Computed values

Q: What does r2SCAN+rVV10 give for CsHg2Br5 (P21/m)?
A: The modulus of rigidity (G) is 6 GPa and the Young modulus is 17 GPa.

Q: What does r2SCAN give for a palmierite-type Ba₃Nb₂O₈(101̄1) slab?
A: The E_surf is 0.61 J m⁻².

Task: estimate the r2SCAN result for CoNi3Ge8 (Pm-3m).
Answer: net magnetization 0.00 Bohr magnetons per atom

Task: estimate the r2SCAN result for LaPd₃Te₄ (Pm3̄n, no. 223).
Answer: density ρ 7.43 g cm⁻³, E_hull (compound itself excluded from the hull) 98 meV atom⁻¹, atomization energy per atom 3.92 eV atom⁻¹ and DOS(EF) 0.37 per eV per atom

Q: What does HSE06 give for LaSnSbO₆ (P312, no. 149)?
A: The computed energy gap is 5.04 eV.

Q: What does r2SCAN+U give for a Cu₂MoO₄(011) slab (Fddd, no. 70)?
A: The E_surf is 0.14 J m⁻².

Task: estimate the r2SCAN result for a FeAl₇Si₈O₂₈(101̄) slab (P1, no. 1).
Answer: E_surf 1.05 J m⁻²

Task: estimate the HSE06+D3 result for BaZnPF (P4/nmm, no. 129).
Answer: computed energy gap 1.22 eV